Calculated properties

| compound | system | functional | remark | O 1s XPS binding energy shift (initial-state approximation) referenced to the mean of all O sites in the defect-free film [eV] | initial-state contribution to the O 1s binding energy shift, referenced to the same atom with no defect present [eV] |
|---|---|---|---|---|---|
| amorphous InGaZnO4 (cooled at 270 K/ps) | O atom (bonded to 1 In, 1 Ga and 2 Zn; 3.96 Å from the defect) at interstitial H (charge +1; as a hydroxyl; nearest metals Ga at 2.3 Å, In at 2.5 Å, Ga at 2.5 Å, Zn at 2.6 Å and Ga at 2.7 Å) | r2SCAN meta-GGA | not checked against measurements; a learned potential made the glass; without the cell's charged background, about 0.2 eV higher per unit of positive charge; with the core hole its sign may differ | 0.02 | 0.07 |